DFT-PBE run on ZnCd3Se4 (zinc cadmium selenide) [#215] finished: energy of mixing from ZnSe and CdSe in the F-43m structure = 8.201 meV/atom